Computed values

We ran r²SCAN+rVV10 on hexagonal WB2(10-12) grown on tetragonal Ba2SnO4(001) and found that its shortest film–substrate distance is 1.44 Å and its dipole potential step across the interface is 3.16 eV.

When monolayer ScOBr stacked on monolayer WSeS is calculated with r²SCAN+rVV10, the binding energy between the layers is 12.4 meV/Å², the d_int is 3.44 Å and the interlayer dipole step is -0.0676 eV.

When the monoclinic ZrTe3(001)/triclinic Ca2V2O7(001) interface is calculated with r²SCAN+rVV10 with HSE06 band edges (remark: this method failed a lab check: a barrier's change between two metals on one substrate), the ΦBn is 1.73 eV and the ΦBp is 2.78 eV.

When W5Si3-type V5Si3(110) grown on tetragonal AlInP2(100) [zincblende (110)] is calculated with r²SCAN+rVV10 (remark: this method failed a lab check: work of separation), the separation work is 2.71 J/m^2.

We ran r²SCAN+rVV10 on hexagonal GaN(10-10) grown on orthorhombic Na2PtO2(011) and found that its separation work is 1.68 J/m^2, its shortest film–substrate distance is 2.10 Å and its dipole potential step across the interface is 3.86 eV.

We ran r²SCAN+rVV10 on B1 LaBi(100) grown on tetragonal PdS(100) (remark: this method failed a lab check: work of separation) and found that its separation work is 2.00 J/m^2.

We ran r²SCAN+rVV10 with HSE06 band edges on F-43m GaP(110) on P-3m1 Rb2PtC2(10-10) and found that its valence band discontinuity ΔEv (positive if higher in GaP) is -1.56 eV and its conduction band discontinuity ΔEc (positive if higher in GaP) is -0.840 eV.

We ran r²SCAN on Ti3SiC2 on CdZnTe2(001) and found that its interface energy is -0.783 J/m^2.